Q: What does r²SCAN give for Si: the Si(001) surface with 1 C, 2 O and 3 H added, structure 9a87b7?
A: The energy from the start is -0.46 eV.